DFT results

| Formula | Case | Theory | Remark | d_TS(W–N) of the bond formed in the reaction [Å] | d_TS(F–Si) of the bond formed in the reaction [Å] | d_TS(W–F) of the bond cleaved in the reaction [Å] | d_TS(N–Si) of the bond cleaved in the reaction [Å] | Lower bound on the imaginary frequency along the reaction coordinate at the transition state [1/cm] |
|---|---|---|---|---|---|---|---|---|
| amorphous Si3N4 with 4.3 NH2 and 4.3 NH per nm² | reaction WF6 → WF5* + F* (opening one of the surface's Si-N bonds), 1.16 nm² cell | r2SCAN+rVV10 | an unconfirmed saddle; one patch of a glass that a learned potential made; the slab has a lower form | 1.97 | 1.76 | 2.28 | 2.10 | 56 |